Computed values

At the HSE level, Ge1 N4 Sn1 Zn2 (Pc) (temperature: 300) shows a HSE06 κ_ph(300 K) along the crystallographic c axis from the Peierls–Boltzmann equation of 48.20 W/m-K and a relative increase in HSE06 κ_ph at T = 300 K with all elements monoisotopic of 6.6 %.
According to r2SCAN+rVV10, the (20-1) surface of Y5Te8 (yttrium telluride) (C2/m) has a workfunction of 4.57 eV.
According to r²SCAN, Cs4PaO5 (cesium protactinium oxide) (I4) has a volumetric mass density of 5.62 g/cm3, a formation energy ΔE_cp relative to the most competing phases of 27 meV atom⁻¹ and a cohesive energy per atom of 4.57 eV/atom.
According to r²SCAN, the (111) surface of pyrochlore Dy2Sn2O7 has a γ_surf of 1.37 J m⁻².
At the r2SCAN+U level, I1 Mn1 O6 Rb1 (P312) (remark: without scattering by spins) shows a r2SCAN+U phonon thermal conductivity in the a direction at 300 K from Boltzmann transport theory of 9.31 W/m-K, a lattice contribution to the thermal conductivity along b at 300 K (Peierls–Boltzmann equation, r2SCAN with a Hubbard U correction) of 9.31 W/m-K, a phonon thermal conductivity in the c direction at 300 K from the BTE with r2SCAN+U force constants of 1.34 W/m-K, a largest principal value of the r2SCAN+U BTE lattice thermal conductivity tensor at 300 K of 9.31 W/m-K and a directionally averaged isotopically pure lattice thermal conductivity κ_lat at 300 K from the Boltzmann transport equation with r²SCAN+U of 6.68 W/m-K.
At the r²SCAN level, Y2Fe2Ni15 (R-3m) shows a volumetric mass density of 8.25 g/cm3, a formation energy ΔE_cp relative to the most competing phases of 40 meV atom⁻¹, a cohesive energy per atom of 4.79 eV/atom and an electronic DOS g(E_F) of 0.91 per eV per atom.
According to r2SCAN with independent particles and G0W0's gap, As7 Ga8 Sb1 (F-43m) has a variation of the optical absorption onset with polarisation of 0.00 eV, a high-frequency dielectric constant ε_∞ in the independent-particle approximation of 11.19, a theoretical maximum solar cell efficiency for a film 30 nm thick of 7.2 % and an optical absorption coefficient α at 589 nm of 5.02 per μm.
According to r2SCAN+rVV10, K2Pb2Ge2O7 (P-3) has a K_0 of 47 GPa.